DFT results

Compound; Space group; System; Theory; Remark; E_m (H_i, lowest-barrier path) [eV]
manganese(II) chromate; Cmcm; ion: H, by: interstitial, directions: 1; r2SCAN+U (on a learned potential's structures, which DFT didn't relax again where its forces were small, with any size correction from that potential's own relaxations); here with no correction for the supercell's size; 0.12
scandium orthovanadate; P2/c; -; r2SCAN (on a learned potential's structures, which DFT didn't relax again where its forces were small, with any size correction from that potential's own relaxations); -; 0.4
Er1 La3 O6; R-3; -; r2SCAN (on a learned potential's structures, which DFT didn't relax again where its forces were small, with any size correction from that potential's own relaxations); -; 0.77
magnesium monoxide; -; ion: H, by: interstitial, directions: 1; r2SCAN (on a learned potential's structures, which DFT didn't relax again where its forces were small, with any size correction from that potential's own relaxations); -; 0.31
zircon-type lanthanum orthovanadate; -; ion: H, by: interstitial, directions: 1; r2SCAN (on a learned potential's structures, which DFT didn't relax again where its forces were small, with any size correction from that potential's own relaxations); here with no correction for the supercell's size; 0.36
Te2 V3; I4/mmm; -; r2SCAN+rVV10 (on a learned potential's structures, which DFT didn't relax again where its forces were small, with any size correction from that potential's own relaxations); -; 0.27
scandium orthotantalate; C2/m; ion: H, by: interstitial, directions: 1; r2SCAN (on a learned potential's structures, which DFT didn't relax again where its forces were small, with any size correction from that potential's own relaxations); here with no correction for the supercell's size; 0.5
Al1 In1 O3; C2/m; ion: H, by: interstitial, directions: 1; r2SCAN (on a learned potential's structures, which DFT didn't relax again where its forces were small, with any size correction from that potential's own relaxations); -; 0.25
O4 Si1 V1; Cmcm; ion: H, by: interstitial, directions: 1; r2SCAN+U (on a learned potential's structures, which DFT didn't relax again where its forces were small, with any size correction from that potential's own relaxations); -; 0.08
dicalcium germanate; Fd-3m; ion: H, by: interstitial, directions: 1; r2SCAN (on a learned potential's structures, which DFT didn't relax again where its forces were small, with any size correction from that potential's own relaxations); -; 0.23
Ga1 Mn1 O8 P2; P-1; ion: H, by: interstitial, directions: 1; r2SCAN+U (on a learned potential's structures, which DFT didn't relax again where its forces were small, with any size correction from that potential's own relaxations); -; 0.22
vanadium(IV) telluride; C2/m; ion: H, by: interstitial, directions: 1; r2SCAN+rVV10 (on a learned potential's structures, which DFT didn't relax again where its forces were small, with any size correction from that potential's own relaxations); -; 0.12